First-principles data

| Formula | System | Method | Remark | Electric quadrupole coupling constant C_Q of the ²H nucleus [MHz] | Asymmetry parameter η of the electric field gradient tensor |
|---|---|---|---|---|---|
| amorphous multicomponent oxide with In, Ga and Zn cations in a mole ratio of 3:2:1 | H atom (neighbours In at 1.83 Å (which has 4 O), In at 2.11 Å (4 O), In at 2.37 Å (6 O); nearest O at 2.43 and 2.54 Å) at an O vacancy holding one H (charge -1; as H on metal; the missing O was bonded to 2 In and 1 Ga; nearest metals Ga at 1.7 Å, In at 1.8 Å, In at 2.2 Å, Ga at 3.1 Å and Ga at 3.4 Å) | LAK on r²SCAN geometries | such values missed their lab check, which had only other elements; a learned potential made the glass; it may ionize in a larger cell; metals trap two of the electrons, and in HSE06 such forms are almost never as stable as charge +1 | 0.048 | 0.26 |